DFT results

When aqueous [Sc(C6H6O7)(H2O)4]⁺ (pentagonal bipyramidal, singlet, ligand bound by 1 alcohol OH and 2 carboxyl O, protonated at carboxyl O and coordinated alcohol O; ligand, in any protonation state: citrate) is calculated with ωB97M-V/SMD//B3LYP-D4 with 12 explicit outer waters, the net IAO charge on the outer-sphere waters is 0.55 e.
When aqueous-phase [Ni(NH₃)(H₂O)₅]3+ (octahedral, doublet) is calculated with ωB97M-V/SMD//B3LYP-D4 with 12 explicit outer waters, the net IAO charge on the outer-sphere waters is 0.93 e.
When [Ce(C₉H₆NO)(H₂O)₆]²⁺ in aqueous solution (square antiprismatic, doublet, ligand bound by 1 phenolic O and 1 ring N; ligand, in any protonation state: 8-hydroxyquinolinate) is calculated with ωB97M-V/SMD//B3LYP-D4 with 12 explicit outer waters, the net IAO charge on the outer-sphere waters is 0.25 e.
When [Ba(C₅H₇O₂)(H₂O)₇]⁺(aq) (capped square antiprismatic, singlet, ligand bound by 2 carbonyl O; ligand, in any protonation state: acetylacetonate) is calculated with ωB97M-V/SMD//B3LYP-D4 with 12 explicit outer waters, the net IAO charge on the outer-sphere waters is 0.08 e.